Calculated properties

A-La$_{2}$O$_{3}$, Sb-on-La substitution, total magnetization (μB): 1 for q = -1, 0 for q = -2, metastable minimum for q = -1 by HSE06 (remark: one charge is never the lowest (negative U); such energies were too low in their lab check) → vertical emission energy for radiative capture of an electron by the defect in charge state -1 0.95 eV, E$_{opt}$ (vertical), electron photoionization to the conduction band from charge -2 3.02 eV